DFT results

- the reaction HCl* → Cl* + H* on Al/Rh-terminated RhAl(110) precovered with 7.9 P per nm², 1.01 nm² cell: harmonic transition-state theory on RPBE//rev-vdW-DF2 (remark: the layer has a lower arrangement that the search missed; the surface itself rearranges; the search may have missed a lower arrangement of the layer) log10 k_fwd (s⁻¹) at 200 °C 11.4, log10 k_fwd (s⁻¹) at 300 °C 11.4, log10 k_fwd (s⁻¹) at 400 °C 11.5, log10 of the reaction probability per incident gas molecule at 300 °C -3.9
- low-cristobalite SiO₂(101) (single-silanol coverage: 4.9 nm⁻²), band of the bend of OH bonded to Si (mixed with the symmetric Si-O stretch of OH bonded to Si; the 6th highest in wavenumber of 6 such; one mode per cell) at the reacting site before the step Si-O-H* + HfCl4 → Si-O-HfCl3* + HCl (earlier: SiCl4 binds at O-H and loses Cl as HCl, then H2O replaces the grafted group's Cl with OH, releasing HCl (three times)), 1.6 nm² cell: PBEsol (remark: not checked against measurements; rough, from few k-points) in-plane IR intensity per cell (x + y) 66 km/mol
- gas-phase dissociation Co(acac)(CO)⁺ → Co(CO)⁺ + acac, acac: acetylacetonato: ωB97M-V//ωB97X-D3(BJ) (remark: not checked against measurements) D(0 K) 4.17 eV
- amorphous multicomponent oxide with In, Ga and Zn cations in a mole ratio of 2:1:3, O atom (neighbours Ga at 1.85 Å (which has 4 O), Zn at 2.06 Å (3 O), In at 2.12 Å (5 O), Zn at 2.16 Å (4 O); 2.47 Å from the defect) at an O vacancy (charge 0; the missing O was bonded to 1 Ga and 2 Zn; nearest metals Ga at 1.4 Å, Zn at 1.5 Å, Zn at 2.1 Å, Zn at 3.1 Å and In at 3.5 Å), 1 eV broadening, energy scale calibrated to ZnO's measured peak: r2SCAN with a full core hole (remark: such values missed their lab check; a learned potential made the glass) photon energy at which the O K-edge absorption cross section first reaches 0.25 Mb 531.90 eV, O K-edge XAS centroid (528–548 eV) 538.68 eV, energy position of peak 1 of 3 in the O K-edge X-ray absorption near-edge structure 534.8 eV, O K-edge absorption peak energy (2nd of 3 peaks) 537.6 eV, O K-edge absorption peak energy (3rd of 3 peaks) 540.7 eV